Simulation summary

According to r2SCAN, Ba3Be3As2PH3 [R3] (+2.4% equibiaxial strain in (10-10)) has an average in-plane stress (σxx + σyy)/2 (tensile > 0) of 2.761 GPa.
At the r2SCAN level, L12 Au3Cu (-1% equibiaxial strain in (111)) shows an average in-plane stress (σxx + σyy)/2 (tensile > 0) of -1.565 GPa.